| compound | system | theory | remark | highest thermodynamically stable charge state [e] |
|---|---|---|---|---|
| β-gallium oxide | Cl_O–Li_Ga pair | HSE06 | the host may rearrange around Cl_O–Li_Ga(+2); shallow levels aren't counted | 2 |